Relaxed structures from a DFT study of interstitial H near the interface of HfO2 on GaN(0001)

They can include metastable forms and reference structures, such as a clean host or a free molecule. Learned potentials proposed many of the starting structures, and made any amorphous part.

A periodic cell (Ga150H9Hf72N150O146, charge -1), relaxed in HSE06:
527
Lattice="11.037 11.47 0 -11.92 11.47 0 0.3635 -0.1144 23.3649" pbc="T T T"
N -2.53 2.604 0.098
N 2.576 3.977 0.117
N -6.584 6.392 0.132
N 4.894 6.388 0.123
N 1.841 7.03 0.15
N -1.226 7.872 0.096
N -10.491 10.26 0.141
N 0.998 10.257 0.117
N -5.181 11.894 0.131
N 6.28 11.896 0.095
N -2.99 14.059 0.091
N -6.124 14.841 0.087
N 5.327 14.856 0.099
N 1.399 18.513 0.141
N -1.666 19.349 0.11
N 0.574 1.593 0.209
N -0.505 4.722 0.175
N -4.477 8.637 0.204
N 7.001 8.641 0.215
N -7.313 9.348 0.212
N 4.169 9.348 0.221
N 0.145 13.078 0.191
N 2.13 15.446 0.173
N -0.965 16.193 0.201
N -3.471 5.638 0.277
N -2.14 10.931 0.342
N 3.217 12.457 0.348
N -3.912 17.117 0.29
N 9.329 10.933 0.35
N -8.255 12.454 0.352
Ga 4.381 4.567 0.714
Ga 0.556 8.433 0.697
Ga -2.658 9.079 0.718
Ga 3.926 16.052 0.736
Ga 0.122 19.903 0.711
Ga -3.099 20.552 0.731
Ga -0.742 2.911 0.835
Ga 1.265 5.261 0.795
Ga -1.646 6.113 0.829
Ga -5.637 10.079 0.84
Ga 5.841 10.079 0.846
Ga -8.683 10.599 0.759
Ga 2.799 10.599 0.758
Ga -3.428 12.31 0.827
Ga 8.043 12.318 0.8
Ga -1.206 14.377 0.824
Ga -4.362 15.264 0.791
Ga 7.098 15.263 0.785
Ga 0.817 16.755 0.797
Ga -2.093 17.594 0.849
Ga -4.849 6.866 0.947
Ga 6.629 6.867 0.95
Ga 3.559 7.611 0.891
Ga -6.527 13.09 0.875
Ga 4.944 13.102 0.868
Ga -9.668 13.678 0.901
Ga 1.811 13.679 0.93
Ga 3.106 19.081 0.888
Ga -11.812 11.388 1.007
Ga -0.325 11.394 0.98
N 4.449 4.575 2.719
N 0.514 8.394 2.706
N -2.595 9.137 2.724
N 4.004 16.051 2.735
N 0.072 19.866 2.72
N -3.037 20.608 2.735
N -0.8 3.002 2.802
N -3.904 3.817 2.76
N 1.36 5.317 2.763
N -1.702 6.104 2.784
N 3.58 7.621 2.82
N -5.652 9.975 2.8
N 5.828 9.978 2.801
N -8.745 10.671 2.761
N 2.734 10.671 2.756
N -3.446 12.233 2.783
N 8.027 12.236 2.764
N -6.542 13.012 2.809
N 4.935 13.013 2.802
N -9.647 13.729 2.838
N -1.244 14.471 2.799
N -4.342 15.288 2.767
N 0.914 16.795 2.772
N -2.145 17.58 2.799
N 3.137 19.095 2.822
N -4.812 6.859 2.852
N -0.371 11.419 2.881
N 1.83 13.726 2.856
N -5.255 18.329 2.855
N -0.815 22.888 2.903
Ga -2.577 2.539 3.414
Ga 2.701 4.061 3.402
Ga -0.392 4.804 3.408
Ga -3.459 5.59 3.429
Ga 4.889 6.334 3.427
Ga 1.798 7.105 3.393
Ga -1.253 7.897 3.378
Ga -4.347 8.668 3.409
Ga 7.132 8.668 3.414
Ga -7.42 9.42 3.404
Ga 4.059 9.419 3.399
Ga -10.491 10.142 3.429
Ga 0.985 10.141 3.416
Ga -2.163 10.91 3.414
Ga 9.31 10.914 3.419
Ga -5.21 11.741 3.431
Ga 6.269 11.746 3.428
Ga -8.309 12.449 3.411
Ga 3.172 12.448 3.414
Ga -3.017 14.009 3.423
Ga -6.121 14.805 3.396
Ga 5.353 14.808 3.395
Ga 2.253 15.538 3.405
Ga -0.835 16.274 3.411
Ga -3.901 17.062 3.437
Ga 4.447 17.811 3.431
Ga 1.357 18.579 3.404
Ga -1.692 19.371 3.393
Ga 0.509 1.75 3.47
Ga 0.062 13.219 3.468
N -1.261 7.885 5.35
N 0.503 1.762 5.41
N 2.71 4.063 5.365
N -0.385 4.817 5.374
N -3.465 5.592 5.381
N 4.913 6.35 5.375
N 1.815 7.11 5.359
N -4.346 8.648 5.368
N 7.135 8.648 5.371
N -7.43 9.406 5.366
N 4.05 9.402 5.358
N 0.957 10.157 5.373
N -2.15 10.924 5.368
N 9.328 10.926 5.373
N -5.217 11.708 5.375
N 6.263 11.709 5.371
N -8.315 12.459 5.363
N 3.165 12.458 5.364
N 0.058 13.231 5.408
N -3.019 13.999 5.385
N 8.459 13.998 5.378
N -6.113 14.779 5.353
N 5.364 14.78 5.351
N 2.266 15.536 5.367
N -0.827 16.288 5.378
N -3.906 17.063 5.389
N 4.47 17.825 5.379
N 1.375 18.583 5.371
N -1.7 19.358 5.364
N 0.518 21.63 5.386
Ga 2.282 2.267 5.986
Ga -0.817 3.042 6.03
Ga 4.478 4.57 5.993
Ga 1.379 5.33 6.002
Ga -1.697 6.104 6.003
Ga -4.799 6.87 6.005
Ga 6.679 6.871 6.007
Ga 3.584 7.625 5.991
Ga 0.496 8.38 6.006
Ga -2.586 9.147 6.016
Ga 8.894 9.149 6.025
Ga -5.669 9.92 6.001
Ga 5.811 9.919 5.996
Ga -8.752 10.676 6.002
Ga 2.726 10.671 5.989
Ga -0.381 11.434 5.99
Ga 11.099 11.435 5.998
Ga -3.456 12.207 6.011
Ga 8.024 12.208 6.012
Ga -6.547 12.981 5.973
Ga 4.935 12.983 5.969
Ga 1.838 13.74 5.98
Ga -1.258 14.515 6.033
Ga -4.347 15.275 6
Ga 7.132 15.275 5.995
Ga 4.034 16.043 5.991
Ga 0.937 16.803 6.009
Ga -2.136 17.576 6.013
Ga 3.143 19.099 6.002
Ga 0.057 19.853 6.022
N 2.285 2.265 7.933
N 4.492 4.567 7.937
N 5.805 9.908 7.945
N -8.759 10.68 7.95
N 2.719 10.672 7.934
N -0.383 11.451 7.94
N -6.537 12.963 7.913
N 4.946 12.964 7.907
N 1.841 13.739 7.926
N 7.141 15.267 7.947
N 4.046 16.039 7.935
N -0.808 3.045 8.003
N 1.38 5.329 7.969
N -1.703 6.1 7.965
N -4.804 6.87 7.966
N 6.676 6.872 7.968
N 3.581 7.621 7.953
N 0.486 8.379 7.964
N -2.587 9.152 7.972
N 8.893 9.154 7.982
N -5.675 9.91 7.952
N 11.098 11.451 7.952
N -3.453 12.193 7.965
N 8.027 12.192 7.964
N -1.248 14.52 8.005
N -4.339 15.268 7.952
N 0.941 16.803 7.976
N -2.14 17.573 7.977
N 3.14 19.095 7.965
N 0.05 19.855 7.98
Ga 2.729 4.046 8.543
Ga 0.941 10.18 8.546
Ga 3.181 12.466 8.526
Ga -6.115 14.737 8.544
Ga 5.361 14.744 8.536
Ga 0.534 1.75 8.591
Ga -0.386 4.846 8.629
Ga -3.476 5.593 8.577
Ga 4.907 6.351 8.592
Ga 1.82 7.118 8.594
Ga -1.284 7.879 8.631
Ga -4.353 8.656 8.627
Ga 7.127 8.658 8.631
Ga -7.436 9.409 8.595
Ga 4.045 9.403 8.583
Ga -2.124 10.924 8.625
Ga 9.356 10.927 8.635
Ga -5.231 11.687 8.584
Ga 6.251 11.683 8.576
Ga -8.296 12.469 8.555
Ga 0.091 13.218 8.581
Ga -3.027 13.975 8.575
Ga 8.449 13.973 8.576
Ga 2.286 15.519 8.551
Ga -0.819 16.319 8.64
Ga -3.916 17.065 8.581
Ga 4.464 17.821 8.598
Ga 1.379 18.589 8.61
Ga -1.719 19.354 8.645
Ga 0.505 21.654 8.571
N 3.207 12.467 10.447
N 2.762 4.036 10.476
N -3.497 5.58 10.524
N -7.451 9.417 10.548
N 4.029 9.405 10.536
N 0.934 10.194 10.477
N -5.22 11.671 10.528
N 6.261 11.662 10.518
N -8.27 12.479 10.484
N 0.12 13.228 10.549
N 8.448 13.949 10.544
N -3.027 13.955 10.542
N -6.108 14.709 10.473
N 5.366 14.719 10.462
N 2.318 15.503 10.488
N -3.937 17.056 10.528
N 0.501 21.671 10.506
N 0.564 1.766 10.562
N -0.379 4.855 10.637
N 4.879 6.348 10.557
N 1.796 7.114 10.573
N -1.293 7.877 10.587
N -4.362 8.663 10.577
N 7.117 8.668 10.583
N -2.099 10.928 10.585
N 9.38 10.933 10.596
N 4.438 17.814 10.563
N 1.359 18.585 10.587
N -1.725 19.354 10.601
N -0.806 16.328 10.65
Ga -4.371 15.254 11.044
Ga 7.103 15.25 11.041
Ga 2.366 2.27 11.128
Ga -0.81 3.027 11.061
Ga 4.523 4.521 11.12
Ga 1.462 5.278 11.119
Ga -4.809 6.879 11.145
Ga 6.669 6.885 11.146
Ga 0.466 8.447 11.094
Ga -8.769 10.718 11.109
Ga 2.705 10.708 11.061
Ga -3.471 12.138 11.145
Ga 1.927 13.723 11.104
Ga -1.244 14.498 11.053
Ga 4.077 15.989 11.142
Ga 0.035 19.919 11.129
Ga 3.562 7.648 11.181
Ga -5.703 9.93 11.242
Ga -0.341 11.445 11.232
Ga 11.138 11.452 11.249
Ga 8.001 12.135 11.156
Ga -6.519 12.948 11.207
Ga 4.958 12.95 11.151
Ga 1.036 16.753 11.159
Ga 3.125 19.122 11.184
Ga -1.778 6.12 11.289
Ga -2.6 9.155 11.325
Ga 8.881 9.157 11.334
Ga 5.769 9.93 11.252
Ga -2.21 17.592 11.288
O 2.494 10.995 12.844
O -0.897 2.804 12.909
O 2.027 5.274 12.932
H -2.626 9.249 12.88
H 8.85 9.255 12.888
O -8.969 11.033 12.893
O -1.326 14.258 12.9
O 7.061 15.141 12.905
O -4.417 15.151 12.909
O -7.141 15.672 12.943
O 2.482 2.417 13.017
O -5.051 6.85 12.984
O 6.398 6.869 12.983
O 0.617 8.632 12.961
O -6.52 12.676 13.017
O 4.954 12.697 12.952
O 2.055 13.786 12.981
O 4.341 15.672 12.965
O 1.652 16.77 12.963
O 0.21 20.109 12.993
O 0.325 0.105 13.115
O -2.21 6.261 13.061
O 3.379 7.851 13.064
O -5.811 9.903 13.098
O 5.631 9.902 13.108
O -0.113 11.548 13.101
O -3.594 12.083 13.055
O 7.866 12.08 13.074
O -2.65 17.731 13.055
O 2.965 19.343 13.059
Hf 1.508 7.051 13.873
Hf 0.254 13.411 13.946
Hf -3.112 13.941 13.88
Hf 8.362 13.938 13.887
Hf 1.127 18.547 13.93
Hf 0.688 1.956 13.974
Hf -5.043 5.069 14.103
Hf 3.476 12.268 14.128
Hf -5.498 16.544 14.1
Hf -6.331 8.029 14.165
Hf 5.129 8.016 14.17
Hf -8.004 12.271 14.234
Hf 3.315 4.342 14.328
Hf 1.195 10.203 14.307
Hf -10.28 10.222 14.352
Hf 2.921 15.856 14.4
O 4.689 6.012 14.606
Hf -4.652 11.116 14.554
Hf 6.847 11.085 14.589
O 4.273 17.497 14.611
O -0.068 6.007 14.69
O -0.468 17.48 14.675
O -2.551 4.118 15.029
Hf -2.086 6.222 15.004
O 6.787 9.013 14.974
O -4.711 9.065 15.025
O -2.933 15.578 15.018
Hf -2.484 17.678 14.989
O -10.064 12.313 15.148
O 1.012 14.934 15.081
O 1.45 3.444 15.193
O -8.456 10.489 15.235
O 3.044 10.454 15.154
O 1.43 12.306 15.155
O -1.48 13.304 15.347
O -1.053 1.875 15.351
O 2.394 5.941 15.391
O 1.381 8.32 15.436
O -4.235 13.188 15.431
O -7.96 14.01 15.443
O 3.541 13.955 15.407
O 5.106 11.814 15.549
O 7.252 13.185 15.468
O 1.994 17.448 15.468
O -4.49 17.76 15.546
O 0.933 19.806 15.489
O -4.081 6.275 15.565
O -6.35 11.779 15.611
O -0.197 10.211 15.762
O -5.906 15.558 15.794
O 5.503 15.555 15.804
O -0.649 21.682 15.783
O -3.026 10.795 15.93
O 8.492 10.761 15.869
O -7.272 8.373 15.959
O 4.261 8.347 16.08
O -1.822 7.984 16.212
O -2.256 19.429 16.206
Hf 0.676 4.983 16.326
Hf 0.284 16.435 16.301
Hf -3.678 8.926 16.699
Hf 7.816 8.871 16.655
Hf -1.233 11.682 16.692
Hf 10.233 11.686 16.675
Hf -5.885 13.68 16.719
Hf 5.562 13.667 16.698
O -1.54 5.312 16.843
Hf 4.149 10.326 16.849
O -1.939 16.757 16.827
Hf -2.13 3.178 16.875
Hf -7.346 10.277 16.944
Hf 2.099 13.593 16.935
Hf -2.518 14.651 16.866
Hf 2.977 7.079 17.016
Hf -9.393 13.7 17.044
Hf -0.016 8.605 17.105
Hf 2.573 18.654 17.135
O 6.19 10.124 17.16
O 2.043 15.684 17.204
Hf -0.463 20.094 17.163
O 2.445 4.398 17.319
O 4.657 5.873 17.328
O -5.368 10.026 17.326
Hf -4.863 5.457 17.44
Hf -5.232 16.938 17.41
O 4.156 17.337 17.387
O 0.816 1.274 17.534
O 0.749 6.645 17.468
O 0.255 18.067 17.514
O -0.16 3.691 17.649
O 0.412 12.701 17.568
O -4.35 14.941 17.55
O 7.074 14.924 17.553
O -0.541 15.084 17.555
O 3.083 11.919 17.71
O -8.36 12.044 17.656
O 2.127 8.906 17.82
O -4.529 7.478 17.891
O 6.914 7.508 17.892
O 1.533 20.425 17.906
O -2.114 12.963 18.032
O 9.33 12.963 18.013
O 3.915 14.179 18.119
O -7.499 14.291 18.122
O -0.839 10.195 18.164
O -1.312 21.722 18.169
H -7.294 8.312 18.278
O 5.708 12.39 18.36
O -5.663 12.477 18.382
O -3.269 9.61 18.695
O 8.201 9.582 18.662
Hf 3.835 4.705 18.8
Hf 3.284 16.075 18.815
Hf -1.536 17.172 18.807
O -3.506 17.285 18.783
Hf -1.169 5.593 18.871
O -3.122 5.75 18.866
O 4.408 9.908 18.886
O 3.049 6.701 19.089
O -1.082 7.614 19.124
O -7.174 10.413 19.069
O -1.5 19.188 19.095
Hf 0.032 2.294 19.198
Hf 6.396 10.557 19.16
Hf -0.374 13.802 19.197
O 5.347 16.23 19.247
O -6.047 16.32 19.24
O 2.405 17.949 19.167
O 2.045 2.886 19.314
Hf -5.053 10.646 19.259
O 1.563 14.568 19.42
Hf -7.483 12.525 19.604
Hf 3.929 12.497 19.621
O -1.763 15.301 19.637
O -1.431 3.715 19.692
Hf -3.576 7.593 19.719
Hf -8.557 8.947 19.707
Hf 2.859 8.899 19.707
Hf -3.993 19.061 19.717
Hf -1.794 10.491 19.949
Hf 9.648 10.486 19.949
O -0.428 12.021 20.228
O -0.065 0.57 20.273
O -5.066 8.914 20.411
O 6.445 8.909 20.425
O 2.383 10.681 20.399
O 7.942 11.644 20.428
O -9.205 10.631 20.476
O -3.465 11.679 20.478
O 5.101 13.923 20.725
O -6.281 13.983 20.708
O 1.356 7.904 20.846
O 5.319 11.492 20.765
O 0.909 19.407 20.805
O 3.889 4.702 20.942
O 1.312 5.146 20.884
O -6.06 11.592 20.868
O -2.434 8.747 20.996
O 3.37 16.13 20.979
O -1.923 17.461 21.037
O -2.882 20.223 20.994
O -1.442 5.899 21.091
O -7.463 7.907 21.098
O 4.011 7.929 21.125
Hf 5.681 15.84 21.148
Hf -5.739 15.877 21.142
O -4.623 6.451 21.163
O -8.943 12.965 21.235
O 2.466 12.971 21.213
O 0.718 16.619 21.161
O -5.028 17.942 21.179
O 0.188 2.832 21.318
Hf -0.641 7.82 21.286
O -0.313 9.87 21.253
O -0.324 14.244 21.325
O 7.471 14.881 21.296
O -3.921 14.975 21.291
Hf -1.064 19.332 21.308
O -0.81 21.377 21.309
Hf 2.137 3.343 21.416
Hf 2.642 6.438 21.443
Hf 2.151 17.898 21.372
Hf 6.676 12.803 21.505
Hf 1.621 14.82 21.522
Hf -10.504 11.431 21.629
Hf 1.013 11.418 21.592
Hf -4.715 12.885 21.571
Hf -1.48 3.925 21.71
Hf -1.869 15.488 21.669
Hf -5.71 8.013 22.06
Hf 5.79 8.026 22.056
H -3.215 5.753 22.651
H -1.692 10.831 22.697
H 9.81 10.805 22.708
H -7.93 12.446 22.699
H 3.533 12.459 22.699
H -3.65 17.229 22.663
